Computed values

Compound & Space group & Case & Theory & Remark & Result \\
\hline
(110)-oriented Al3FeRh2 surface & P4/mmm & film 8.3 angstroms in thickness & DFT-HSE06 & doubtful & work function 4.66 eV \\
HfTa5N6 & P-3m1 & Nb substituting for Hf, 1 in 4 & DFT-r2SCAN & - & lattice constant a 2.923 Å; lattice constant c 17.65 Å; mean distance from the doped site to its 6 nearest neighbours 2.273 Å; change in volume per atom -0.377 % \\
CsRbNb2N4 & F-43m & - & DFT-r2SCAN & - & mean electron effective mass 0.36 m_e \\
Ni6TaZn & P4/mmm & Sn_Ta, 1 out of 4 & r2SCAN+rVV10 & - & density of states within about 0.4 eV of the Fermi level 0.613 states/eV per atom; spin polarisation near the Fermi level -37.54 %; net spin moment of the cell 3.346 μB; largest spin moment on one atom 0.406 μB \\
FeSi2 & P4/mmm & In substituting for Si, 1 in 16 & PBEsol+DMFT & - & largest lasting moment of a d shell in the paramagnet 0.179 μB; largest instantaneous moment of a d shell 1.594 μB \\
silicon diselenide & P21/c & Ir_Si (site 2 of 2), 1 out of 8 & BEEF-vdW & - & largest spin moment on one atom 0.466 μB \\
Mn4SnSb3 & P-6m2 & In substituting for Sn, 1 in 4 & DFT-PBEsol & - & density of states within about 0.4 eV of the Fermi level 0.753 states/eV per atom; spin polarisation near the Fermi level -29.34 %; net spin moment of the cell 44.7 μB; largest spin moment on one atom 2.964 μB \\
OSn2Ti6 & P-3m1 & - & DFT-HSE06 & - & calculated band gap 0.00 eV \\
antiperovskite InLa3N & - & V_In⁰, supercell of 40 atoms & DFT-PBEsol & - & density of states within about 0.4 eV of the Fermi level 0.689 states/eV per atom \\
Sn3PtS8 & P-3m1 & - & PET-MAD-S 1.6+D3(BJ) (machine-learned potential) & - & shear modulus (Hill average) 26.05 GPa; Young's modulus (Hill average) 64.91 GPa; elastic constant C11 142.7 GPa; elastic constant C12 42.30 GPa; elastic constant C13 16.33 GPa; elastic constant C33 37.19 GPa \\
Mg2Zn3S4Se & I-4m2 & (100) surface, 7.8 Å film & r2SCAN+D3(BJ) & - & electron affinity 3.32 eV \\
ordered CsYS1.5Te0.5 & P3m1 & V_Y⁰ (next to 6 S), supercell of 32 atoms & DFT-r2SCAN & doubtful: the moment doesn't fit the electron count, so bands are partly filled on this k-mesh & calculated widest gap near the Fermi level 1.544 eV; calculated gap between filled and empty levels 0.000 eV \\
Mg2Ni3As & R-3m & neutral Ni vacancy, 24-atom cell, from the pure elements & r2SCAN-L & doubtful: it includes the strain energy of another functional's geometry & formation energy 0.96 eV \\
(100)-oriented AuBaGa2Mg surface & Imm2 & film 4.5 angstroms in thickness & r2SCAN+SOC & - & surface energy 0.76 J/m2 \\
(001)-oriented AgHf surface & P4/nmm & film 13.1 angstroms in thickness & DFT-HSE06 & - & calculated band gap 0.00 eV \\
(010)-oriented CdCu2Se3SiTe surface & Cm & film 12.3 angstroms in thickness & DFT-HSE06 & - & ionization energy 5.99 eV \\
Cu3Ga2Y & P63/mmc & - & r2SCAN+rVV10 & - & density of states within about 0.4 eV of the Fermi level 0.398 states/eV per atom \\
(0001)-oriented Al2CoNi2 surface & R-3m & film 9.7 angstroms in thickness & DFT-HSE06 & - & net magnetic moment 0.36 μB/atom \\
cobalt(III) chloride & - & Cl_Co⁰ in a sheet, supercell of 32 atoms & DFT-PBEsol & - & height between the outermost atoms 3.562 Å; mean outward shift of the defect site's first shell of neighbours 0.333 Å; largest shift of a host atom 0.698 Å \\
LaMgPt & P4/nmm & Ag_Mg, 1 out of 8 & TM & doubtful: it includes the strain energy of another functional's geometry & substitution energy 0.12 eV \\
SnPt4Se10 & P-3m1 & Bi substituting for Sn, 1 in 4 & HSE06+D3(BJ) & - & density of states within about 0.4 eV of the Fermi level 0.109 states/eV per atom \\
BaRh6Si4 & P-6m2 & Ge_Si (9-fold site), 1 out of 12 & DFT-PBEsol & - & substitution energy 1.00 eV \\
Mg2Pd2Sc & P-3m1 & - & DFT-PBEsol & - & volume 19.1 Å³/atom \\
Cu3Au-type Cu3Pt & - & Sn_Pt, 1 out of 8 & DFT-r2SCAN & - & substitution energy 0.40 eV \\
(010)-oriented wurtzite-derived cadmium germanium nitride surface & - & film 13.7 angstroms in thickness & DFT-PBEsol & - & calculated band gap 1.02 eV \\
ordered NbWS2.5Se1.5 & P1 & Sb_Se (site 3 of 3), 1 out of 6 & r2SCAN+rVV10 & - & lattice constant a 3.315 Å; lattice constant b 5.745 Å; lattice constant c 13.02 Å; mean distance from the doped site to its 3 nearest neighbours 2.773 Å; change in volume per atom 1.018 % \\
Cd3Mg3Se4Te2 & P1 & V_Cd⁰ (site 2 of 3), supercell size: 24 atoms, reference: pure elements & PET-OMat-S (machine-learned potential) & - & formation energy 3.28 eV \\
monoclinic barium iridate & C2/m & - & GAM & - & density of states within about 0.4 eV of the Fermi level 0.450 states/eV per atom; spin polarisation near the Fermi level -26.43 %; largest spin moment on one atom 0.649 μB \\
Ta4MnSi & P4/mcc & (101) surface, 3.9 Å film & DFT (LDA) & - & work function 4.20 eV \\
MnO4Ti & P2/c & - & HSE12s & not the ground state & calculated widest gap near the Fermi level 2.660 eV; calculated gap between filled and empty levels 2.660 eV; largest spin moment on one atom 3.060 μB \\
Ag3Ba2Bi4Y & P-4m2 & H_i⁰, supercell of 30 atoms & vdW-DF2 & - & density of states within about 0.4 eV of the Fermi level 0.333 states/eV per atom \\
(10-11)-oriented Co6Ge6Li surface & P6/mmm & film 11.2 angstroms in thickness & DFT-HSE06 & doubtful: it includes the strain energy of another functional's geometry & surface energy 1.88 J/m2 \\